Within rev-vdW-DF2, the elementary step H2* → 2H* on Ir(211) in the presence of 2.2 acac* per nm² (1.82 nm² cell, acac: acetylacetonate) (remark: not checked against measurements; it may split as it lands) is found to have a reaction energy (each species adsorbed separately) of -0.83 eV. The etch step (*N)2SiF2 + HF(g) → (*N)SiF3 + *NH (HF breaking the Si-N back bond, with a neighbouring group of the surface as the proton's relay; once the site has reacted with 1 HF) on a-Si3N4 (NH2 areal density = 4.3 nm⁻², NH areal density = 4.3 nm⁻²) (at the silicon atom that originally has 1.59 and 1.61 Å Si-F bonds and 1.73 and 1.75 Å Si-N bonds, losing the 1.73 Å bond, 1.16 nm² per cell) was studied in HSE06-D3(BJ)//r²SCAN+rVV10 (remark: not checked against measurements; one patch of a glass that a learned potential made; one site of one small amorphous model; other bonds change too; the surface is metastable, as it has a lower form), where its reaction energy (from the separated reactants to the product, at the best site found) equals -1.28 eV. Within RPBE//rev-vdW-DF2, Mo(NH2)(HI)I3* → Mo(NH2)I3* + HI* on the Mo/N-terminated β-Mo2N(001) surface (remark: this method puts whole depositions too far uphill; the program warned about an electronic state; close to its periodic image, so may depend on the cell's size) is found to have a reaction energy (each species adsorbed separately) of -0.14 eV. Within r²SCAN+rVV10, the reaction CH3* + H* → CH4(g) (recombinative desorption) at two neighbouring top atoms (Ge-CH3 and Sn-H) on Ge(111) surface with all other surface sites capped by H (surface cell area 1.25 nm²) (remark: not checked against measurements) is found to have a reaction energy (to the separated products) of 0.88 eV, a reaction energy (to the adsorbed products, before desorption) of 0.71 eV and a desorption energy of the gaseous product of 0.18 eV. Within r²SCAN+rVV10, the reaction CH3* + H* → CH4(g) (recombinative desorption) at neighbouring atoms of two dimers in one row (Ge-CH3 and Ge-H) on Ge(001) 2×1 surface without co-adsorbates (surface cell area 2.56 nm²) (remark: not checked against measurements) is found to have a reaction energy (to the separated products) of 0.68 eV, a reaction energy (to the adsorbed products, before desorption) of 0.67 eV and a desorption energy of the gaseous product of 0.01 eV. Within rev-vdW-DF2, the Langmuir–Hinshelwood step H2* + F* → HF* + H* on the (321) surface of Mo precovered with 10.8 F per nm² (1.11 nm² surface supercell) (remark: not checked against measurements) is found to have a reaction energy (each species adsorbed separately) of 0.27 eV. The reaction S-S + HCl → S-Cl + H-S of one molecule with one S-S bond in GeS2 (amorphous) (at one 2.06 Å bond picked for a low transition state, with the attacked S bonded to 1 S and 1 Ge, and the leaving S to 2 S at an angle of 107° to the bond) was studied in r²SCAN on r²SCAN+rVV10 geometries (remark: the same calculation in r2SCAN+rVV10 missed its lab check on reaction energies; a learned potential made the glass), where its reaction energy (from the free gas and the empty glass, negative if favourable) equals 1.22 eV. Within r²SCAN+rVV10, the reaction H* + H* → H2(g) (recombinative desorption) at two neighbouring top atoms (Ga-H and Ga-H) on H-covered In0.25Ga0.75N(0001) (H on three top atoms in four, 1.11 nm² cell) (remark: not checked against measurements; one random arrangement of the alloy) is found to have a reaction energy (to the separated products) of 2.27 eV, a reaction energy (to the adsorbed products, before desorption) of 2.07 eV and a desorption energy of the gaseous product of 0.20 eV.